DFT results

Calculations on adsorbed AlHI on Al-terminated RuAl(100) with rev-vdW-DF2 yield a shortest Al(adsorbate)–Al(surface) bond length of 2.57 angstrom, a shortest H–Al bond length between adsorbate and surface of 1.76 angstrom, a shortest I–Al bond length between adsorbate and surface of 2.83 angstrom, a d(Al–H) in the adsorbate of 1.74 angstrom and a d(Al–I) in the adsorbate of 2.76 angstrom.

With rev-vdW-DF2, we obtain for the surface species AlH2(pentane-2,4-dionato) on aluminum/scandium-terminated Al3Sc(111) (acac: acetylacetonate) a shortest Al(adsorbate)–Al(surface) bond length of 3.11 angstrom, a shortest Al–Sc bond length between adsorbate and surface of 3.32 angstrom, a shortest O–Al bond length between adsorbate and surface of 1.91 angstrom, a shortest C–Al bond length between adsorbate and surface of 2.42 angstrom, a shortest C–Sc bond length between adsorbate and surface of 2.62 angstrom and a shortest H–Sc bond length between adsorbate and surface of 2.05 angstrom.